Computed values

β-Si3N4 [P6_3/m, No. 176], oxygen-for-nitrogen substitution, charge -2, spin 1/2, on the N site with 3 Si at a mean 1.74 Å, about C1 symmetry, nucleus: O with 2 Si at 1.65 to 1.68 Å, part of the defect, 1.65 Å from the atom with the most spin by PBEsol on HSE06 geometries (remark: this charge is never the stable one) => isotropic ¹⁷O hyperfine coupling a -2.42 MHz, axial ¹⁷O hyperfine coupling b (A∥ = a + 2b) -7.67 MHz, quadrupole coupling eQVzz/h of ¹⁷O -2.59 MHz, net spin on the atom (in its Voronoi cell) 0.050 electrons
the gas-phase dissociative ionization e⁻ + TiHCl3 → TiHCl2⁺ + Cl + 2 e⁻ by B2GP-PLYP-D3(BJ)//ωB97X-D3(BJ) (remark: not checked against measurements; a ground state's spin is unsure) => thermochemical threshold energy at 0 K 12.85 eV
Mo(110) (clean surface), surface Mo atom (bonded to 10 Mo, and to N of the adsorbate; 0.1 Å above the adsorbate-free surface's top heavy atom) beside intact adsorbed NEt3, 0.89 nm⁻² coverage by RPBE ΔSCF on r2SCAN+rVV10 geometries (remark: its lab check passed, but had no case like this) => core-level Mo 3d5/2 binding energy (from the Fermi level, calibrated to one measured line) 227.77 eV, core-level Mo 3d5/2 binding-energy shift (relative to the substrate's own line) -0.12 eV
baddeleyite (ZrO2), rhodium-for-zirconium substitution, total magnetic moment 1 μB for q = -4 and 0 μB for q = -5, metastable configuration at q = -5 by HISS (remark: one charge is never the lowest (negative U); it has rearranged away from the named sites) => mass-weighted displacement ΔQ between the charge states (-4/-5) 8.61 amu^½ Å, largest displacement of an atom between the charge states (-4/-5) 0.75 Å